Within r2SCAN+rVV10, FrTiPo2 (C2/c, No. 15) is found to have a Fr-site V_zz of 4.38 ×10²¹ V/m², an electric field gradient asymmetry η at the francium nucleus of 0.77, a Ti-site V_zz of -2.94 ×10²¹ V/m², an electric field gradient asymmetry η at the titanium nucleus of 0.02, a Ti quadrupolar coupling constant C_Q (absolute value) of 17.5 MHz and a Ti NQR frequency ν_NQR (highest line) of 3.76 MHz.

Within r2SCAN+rVV10, BaCeCuSeS2 (Cmcm, No. 63) is found to have a Ba-site V_zz of 4.07 ×10²¹ V/m², an electric field gradient asymmetry η at the barium nucleus of 0.65, a Ba quadrupolar coupling constant C_Q (absolute value) of 23.2 MHz, a Ba NQR frequency ν_NQR (highest line) of 12.4 MHz, a Cu-site V_zz of -2.25 ×10²¹ V/m² and an electric field gradient asymmetry η at the copper nucleus of 0.55.

Mg3Pd3Zn2 (Immm) was studied in r2SCAN meta-GGA, where its Zn-site V_zz equals -2.40 ×10²¹ V/m², its electric field gradient asymmetry η at the zinc nucleus equals 0.16, its Zn quadrupolar coupling constant C_Q (absolute value) equals 7.09 MHz and its Zn NQR frequency ν_NQR (highest line) equals 2.12 MHz.

Within r2SCAN+rVV10, CdI2-type magnesium iodide is found to have a Mg-site V_zz of 0.00 ×10²¹ V/m², an I-site V_zz of -4.35 ×10²¹ V/m², an electric field gradient asymmetry η at the iodine nucleus of 0.00, an I quadrupolar coupling constant C_Q (absolute value) of 72.3 MHz and an I NQR frequency ν_NQR (highest line) of 21.7 MHz.

Within r2SCAN+rVV10, Ca2SnBr6 (P-31m) is found to have a Ca-site V_zz of 0.67 ×10²¹ V/m², an electric field gradient asymmetry η at the calcium nucleus of 0.00, a Ca quadrupolar coupling constant C_Q (absolute value) of 0.660 MHz, a Ca NQR frequency ν_NQR (highest line) of 0.141 MHz, a Sn-site V_zz of 2.30 ×10²¹ V/m² and an electric field gradient asymmetry η at the tin nucleus of 0.00.

CuSe2 (P63/mmc) was studied in r2SCAN meta-GGA, where its Cu-site V_zz equals -0.55 ×10²¹ V/m², its electric field gradient asymmetry η at the copper nucleus equals 0.00, its Cu quadrupolar coupling constant C_Q (absolute value) equals 2.92 MHz, its Cu NQR frequency ν_NQR (highest line) equals 1.46 MHz, its Se-site V_zz equals 36.8 ×10²¹ V/m² and its electric field gradient asymmetry η at the selenium nucleus equals 0.00.

Within r2SCAN+rVV10, MgHF3 (P21/m, No. 11) is found to have a Mg-site V_zz of 1.10 ×10²¹ V/m², an electric field gradient asymmetry η at the magnesium nucleus of 0.43, a Mg quadrupolar coupling constant C_Q (absolute value) of 5.29 MHz, a Mg NQR frequency ν_NQR (highest line) of 1.53 MHz, a H-site V_zz of 1.79 ×10²¹ V/m² and an electric field gradient asymmetry η at the hydrogen nucleus of 0.03.

BaYAgS3 (barium yttrium silver sulfide) (Cmcm, No. 63) was studied in r2SCAN meta-GGA, where its Y-site V_zz equals 2.89 ×10²¹ V/m² and its electric field gradient asymmetry η at the yttrium nucleus equals 0.27.

Within r2SCAN meta-GGA, intermetallic La2Fe2Al (P4/mbm, No. 127) is found to have an Al-site V_zz of 1.22 ×10²¹ V/m², an electric field gradient asymmetry η at the aluminum nucleus of 0.00, an Al quadrupolar coupling constant C_Q (absolute value) of 4.32 MHz and an Al NQR frequency ν_NQR (highest line) of 1.30 MHz.

intermetallic Zr3Ir2Sn3 (P-62m, No. 189) was studied in r2SCAN meta-GGA, where its Zr-site V_zz equals 9.75 ×10²¹ V/m², its electric field gradient asymmetry η at the zirconium nucleus equals 0.24, its Zr quadrupolar coupling constant C_Q (absolute value) equals 41.5 MHz, its Zr NQR frequency ν_NQR (highest line) equals 12.3 MHz, its Sn-site V_zz equals -11.2 ×10²¹ V/m² and its electric field gradient asymmetry η at the tin nucleus equals 0.15.

Within r2SCAN meta-GGA, CsTlZnF4 (P21/m) is found to have a Cs-site V_zz of -3.58 ×10²¹ V/m², an electric field gradient asymmetry η at the cesium nucleus of 0.35, a Cs quadrupolar coupling constant C_Q (absolute value) of 0.297 MHz, a Cs NQR frequency ν_NQR (highest line) of 0.063 MHz, a Tl-site V_zz of 7.62 ×10²¹ V/m² and an electric field gradient asymmetry η at the thallium nucleus of 0.92.

Within r2SCAN+rVV10, AlSbSeCl4 (I-4) is found to have an Al-site V_zz of -1.30 ×10²¹ V/m², an electric field gradient asymmetry η at the aluminum nucleus of 0.83, an Al quadrupolar coupling constant C_Q (absolute value) of 4.62 MHz, an Al NQR frequency ν_NQR (highest line) of 1.26 MHz, a Sb-site V_zz of -16.4 ×10²¹ V/m² and an electric field gradient asymmetry η at the antimony nucleus of 0.29.